formula  space group  case  method  remark  ionization energy [eV]
NaBiSe2 (sodium bismuth selenide)  R3m  (11-20) surface, thickness t = 4.9 Å  PBEsol  -  5.40
MgZnO2  Pmn21  (100) surface, 9.8 Å film  r2SCAN+D3(BJ)  -  5.94
Ge2N2O  Cmc21  (010) surface, thickness t = 5.8 Å  PBE  -  6.35
CrSiTe3  -  neutral Cr-on-Si antisite in a sheet, 30-atom cell  PBE  doubtful  5.06
Sb2STe2  -  ultrathin sheet  PBE  -  5.21
CuPt-type In0.5Ga0.5P  -  (11-20) surface, thickness t = 6.0 Å  PBEsol  -  5.30
1T-hafnium diselenide  P-3m1  ultrathin sheet, 1 monolayer  LAK  -  5.87
ordered InP0.4Sb0.6  Imm2  (100) surface, thickness t = 6.6 Å  r²SCAN  -  5.04
ordered Mg0.2Cd0.8Se0.4Te0.6  I-4m2  (100) surface, thickness t = 4.5 Å  PBEsol  -  5.39
hafnium disulphide (HfS2)  -  ultrathin sheet  PBEsol  -  6.29
PdSeS  Pca21  (100) surface, 5.8 Å film  r²SCAN  -  5.52
ilmenite TiFeO3  R-3  (0001) surface, 9.2 Å film  r²SCAN  -  4.06
WMoO6  Pmn21  sheet, 2 layers  r2SCAN+rVV10  -  9.20
BiSb3STe5  Cm  ultrathin sheet, 2-layer  LDA  doubtful  4.78
ordered Ga0.75Al0.25P0.25As0.75  Cm  (010) surface, thickness t = 9.9 Å  rSCAN  -  5.45
lanthanum copper oxysulfide (LaCuOS)  P4/nmm  (100) surface, thickness t = 8.0 Å  RPBE  -  3.85